DFT results

| formula | symmetry | system | functional | result |
|---|---|---|---|---|
| SnMgAg2S4 | P-42m, #111 | - | DFT (r2SCAN) | strongest IR peak position 328 1/cm; integrated molar absorption coefficient of the strongest IR line 1159 km/mol per formula unit; total IR intensity per unit volume 11.09 km/mol per Å³; strength of the most intense infrared absorption line normalised to the summed strength of all lines 55 %; maximum phonon frequency ω_max at the Gamma point (no NAC) 343 1/cm |
| AlPO4 | I-4, #82 | - | the Bethe-Salpeter equation for an X-ray absorption spectrum (on r2SCAN's bands) | Bethe–Salpeter O 1s photoabsorption cross section at the lowest-energy peak 3.45 Mb |
| Zn3Mo3N | Fd-3m, #227 | - | Boltzmann equation in the hybrid HSE06 | HSE06 BTE fraction of phonon thermal conductivity arising from intermode tunneling at 300 K 5.32 %; mean relative phonon linewidth at 300 K (BTE, HSE06) 0.42 % |
| Cu2SiTe3 | Cc, #9 | - | strained cells' levels (r2SCAN, without spin-orbit coupling) | electron deformation potential 4.3 eV |
| MoGeSi | P3212, #153 | - | DFT (r2SCAN) | volume per atom 14.2 A^3/atom |
| Zn5MnZr6 (013) | Immm, #71 | spin polarization neglected | DFT (r2SCAN) | work function 3.55 eV |
| Tc2PdPt8 | C2/m | (112) surface | DFT (r2SCAN) | specific surface energy 1.91 J/m² |
| HfCu4Te4 | I-42m, #121 | - | r2SCAN+rVV10 | computed direct gap Eg^dir 1.61 eV |